DFT results

Ba4Sc3O10 [I4/mmm], neutral Ba vacancy (9-fold site), 34-atom cell
functional: r²SCAN
mean radial displacement of the defect's first coordination shell (positive outward): 0.057 Å
largest atomic shift in the host crystal: 0.121 Å

Ca-In-Ga compound Ca2In8Ga [#123]
functional: HSE
electronic density of states near the Fermi level (within about 0.4 eV): 0.400 states/eV per atom

Sr2Ca2Bi2S [I4/mmm], (100) surface, 7.8 Å film
functional: HSE
remark: doubtful: it includes the strain energy of another functional's geometry
E_surf: 0.67 J m-2

barium vanadium tin fluoride BaVSnF6 [#1], neutral Sn self-interstitial, 27-atom cell
functional: GGA-PBEsol
net spin magnetization integrated over the cell: 9 μB
highest spin magnetic moment among all atomic sites: 2.104 μB

La2Pt2Ge3 [P21/m], Ca substituting for La (9-fold site), 1 in 8
functional: rev-vdW-DF2
remark: doubtful: it includes the strain energy of another functional's geometry
substitutional energy: 0.85 eV

titanium niobium nitride TiNb2N3 [#187], (11-20) surface plane, 4.4 Å film
functional: GGA-PBEsol
electron work function: 3.83 eV

Nb-Ru-Ni-Al compound NbRu3Ni2Al4 [#38]
functional: HSE
computed energy band gap: 0.00 eV

Pb2CdS3 [Cmcm]
functional: HSE12
computed energy band gap: 1.29 eV